Simulation summary

Formula	Symmetry	Case	Functional	Remark	Result
Ti₂TcAl intermetallic	Fm3̄m	-	PBEsol, fully quasi-harmonic	-	mean linear thermal expansion at 300 K in the full quasi-harmonic approximation by PBEsol 8.7 10⁻⁶/K
VPtIn	F-43m	-	PBE	-	density 10.34 g/cm³; energy above competing phases 280 meV/atom; cohesive energy 4.61 eV/atom
NiPdH2	R-3m	-	r²SCAN	-	energy of formation 0.00 eV/atom
inverse perovskite lithium strontium hydride	-	carriers: holes	a thermal average over PBEsol's bands (fitted to HSE06's)	-	holes' conductivity mass on HSE06's bands 0.356 mₑ
Nb₂NS₂	P3̄m1	-	r2SCAN, from the Fermi surface	-	mean plasma frequency 3.91 eV
Ag11Sb5Si6Te22	C2	-	HSE06	-	calculated least direct gap 0.70 eV
TlCuMnSe₂ (thallium copper manganese selenide)	I4̄m2	-	r²SCAN	or more	hole mass in the heaviest direction 50 mₑ
Rh₃SBr₇	P3m1	-	HSE06	-	calculated least direct gap 2.18 eV